Computed values

When a complex of a niobium substitutional on hafnium and a scandium substitutional on hafnium in monoclinic hafnium(IV) oxide (most stable geometry for each charge state) is calculated with HSE (remark: the supercell may bias an open shell's anisotropy; not checked against measurements), the lowest principal value of the force dipole tensor at defect charge q = -1, Fermi level at the top of the valence band (positive when it dilates the crystal) is -4.3 eV, the intermediate principal value of the elastic dipole tensor (positive = expansive) for charge state -1, Fermi level at the VBM is -2.8 eV and the maximum principal elastic dipole, charge -1, E_F − E_VBM = 0 (positive for expansion) is 1.4 eV.
When a complex of a silicon substitutional on aluminum and an yttrium substitutional on aluminum in sapphire (aluminum(III) oxide) (most stable geometry for each charge state) is calculated with r²SCAN (remark: not checked against measurements), the lowest principal value of the force dipole tensor at defect charge q = +1, Fermi level at the top of the valence band (positive when it dilates the crystal) is 13.8 eV, the intermediate principal value of the elastic dipole tensor (positive = expansive) for charge state +1, Fermi level at the VBM is 16.9 eV and the maximum principal elastic dipole, charge +1, E_F − E_VBM = 0 (positive for expansion) is 16.9 eV.
We ran DD-r2SCAN on Mn on Ga's site next to Sn on Ga's site in wurtzite GaN (space group P63mc) (in its lowest form at each charge) (remark: not checked against measurements) and found that its algebraically smallest eigenvalue of P_ij, the elastic dipole tensor, in the 0 charge state (positive if the crystal expands) is 13.4 eV, its median of the three elastic dipole tensor eigenvalues for the defect with charge 0 (positive when the crystal tends to expand) is 13.6 eV and its elastic dipole tensor, max. principal value (q = 0, > 0 for expansion) is 14.4 eV.
We ran DD-r2SCAN on a complex of an aluminum substitutional on titanium and an yttrium substitutional on titanium in anatase (titanium(IV) oxide) (most stable geometry for each charge state) (remark: not checked against measurements) and found that its algebraically smallest eigenvalue of P_ij, the elastic dipole tensor, in the 0 charge state (positive if the crystal expands) is 11.5 eV, its median of the three elastic dipole tensor eigenvalues for the defect with charge 0 (positive when the crystal tends to expand) is 18.7 eV and its elastic dipole tensor, max. principal value (q = 0, > 0 for expansion) is 21.1 eV.
When Ta on Ti's site next to a vacancy of Ti in alpha-Ti (space group P63/mmc) (in the lowest form on its migration path) is calculated with r²SCAN (remark: a rival form or path lies close; the same calculation in PBEsol missed its lab check), the lowest principal value of the force dipole tensor (positive when it dilates the crystal) is -5.5 eV, the second-largest principal component of the elastic dipole tensor (positive if the defect expands the lattice) is -4.3 eV and the elastic dipole tensor, max. principal value (> 0 for expansion) is -3.0 eV.
When Au on Si's site next to interstitial Li in diamond cubic Si (space group Fd-3m) (in its lowest form at each charge) is calculated with HSE (remark: the spin is unsure), the lowest principal value of the force dipole tensor at defect charge q = +1, Fermi level at the top of the valence band (positive when it dilates the crystal) is 5.8 eV, the intermediate principal value of the elastic dipole tensor (positive = expansive) for charge state +1, Fermi level at the VBM is 5.8 eV and the maximum principal elastic dipole, charge +1, E_F − E_VBM = 0 (positive for expansion) is 6.4 eV.
We ran HSE on a complex of substitutional arsenic and a carbon self-interstitial in diamond (carbon) (most stable geometry for each charge state) and found that its algebraically smallest eigenvalue of P_ij, the elastic dipole tensor, in the 0 charge state (positive if the crystal expands) is 36.7 eV, its median of the three elastic dipole tensor eigenvalues for the defect with charge 0 (positive when the crystal tends to expand) is 48.9 eV and its elastic dipole tensor, max. principal value (q = 0, > 0 for expansion) is 96.2 eV.
When Mo on Ga's site in zinc-blende GaP (space group F-43m) (in its lowest form at each charge) is calculated with r²SCAN (remark: not checked against measurements), the algebraically smallest eigenvalue of P_ij, the elastic dipole tensor, in the 0 charge state (positive if the crystal expands) is 0.7 eV, the median of the three elastic dipole tensor eigenvalues for the defect with charge 0 (positive when the crystal tends to expand) is 0.7 eV and the elastic dipole tensor, max. principal value (q = 0, > 0 for expansion) is 2.2 eV.
When a complex of a magnesium substitutional on gallium and a tin substitutional on gallium in monoclinic gallium sesquioxide (most stable geometry for each charge state) is calculated with HSE (remark: the supercell may bias an open shell's anisotropy; not checked against measurements), the lowest principal value of the force dipole tensor at defect charge q = +1, Fermi level at the top of the valence band (positive when it dilates the crystal) is 8.6 eV, the intermediate principal value of the elastic dipole tensor (positive = expansive) for charge state +1, Fermi level at the VBM is 12.0 eV and the maximum principal elastic dipole, charge +1, E_F − E_VBM = 0 (positive for expansion) is 13.9 eV.
We ran HSE on a complex of a germanium substitutional on silicon and a missing carbon atom in 4H-carborundum (most stable geometry for each charge state) (remark: not checked against measurements) and found that its lowest principal value of the force dipole tensor at defect charge q = +1, Fermi level at the top of the valence band (positive when it dilates the crystal) is -4.0 eV, its intermediate principal value of the elastic dipole tensor (positive = expansive) for charge state +1, Fermi level at the VBM is -1.2 eV and its maximum principal elastic dipole, charge +1, E_F − E_VBM = 0 (positive for expansion) is 9.5 eV.
When a complex of a carbon substitutional on nitrogen and a magnesium substitutional on silicon in beta-trisilicon tetranitride (most stable geometry for each charge state) is calculated with r²SCAN (remark: not checked against measurements), the lowest principal value of the force dipole tensor at defect charge q = -1, Fermi level at the top of the valence band (positive when it dilates the crystal) is 4.4 eV, the intermediate principal value of the elastic dipole tensor (positive = expansive) for charge state -1, Fermi level at the VBM is 17.7 eV and the maximum principal elastic dipole, charge -1, E_F − E_VBM = 0 (positive for expansion) is 24.0 eV.
We ran HSE on the nickel interstitial in tetragonal HfSiO4 (hafnium(IV) silicate) (space group I4_1/amd) (at the lowest point of the migration energy curve) (remark: the supercell may bias an open shell's anisotropy; not checked against measurements) and found that its lowest principal value of the force dipole tensor at defect charge q = +2, Fermi level at the top of the valence band (positive when it dilates the crystal) is 6.9 eV, its intermediate principal value of the elastic dipole tensor (positive = expansive) for charge state +2, Fermi level at the VBM is 7.9 eV and its maximum principal elastic dipole, charge +2, E_F − E_VBM = 0 (positive for expansion) is 16.8 eV.